DFT results

Crystal	Symmetry	System	Method	Remark	Result
orthorhombic W5Cu	Cmmm	-	HSE06	doubtful: it includes the strain energy of another functional's geometry	energy of formation 0.36 eV/atom
monoclinic Zn2SnSe2S2	C2	-	r2SCAN+D3(BJ)	-	mean electron mass 0.22 m_e
cubic ReO3	Pm-3m	external pressure of 3 GPa	HSEsol	-	lowest optical phonon at the zone centre (negative if imaginary) 394.3 cm⁻¹
NiAs-type NbS	P63/mmc	biaxially strained by -1.5% in the (10-10) plane	r²SCAN	-	density of states within about 0.2 eV of the Fermi level 0.615 states/eV per atom; mean Fermi velocity 5.539 10⁵ m/s; energy relative to the unstrained cell 6.332 meV/atom; mean in-plane stress, positive in tension -4.795 GPa